DFT results

r2SCAN+rVV10 predicts that chalcopyrite copper indium telluride has a rigidity modulus of 22 GPa and a modulus of elasticity of 57 GPa. When it is measured, the Young's modulus is 64 GPa (chalcopyrite, ultrasound).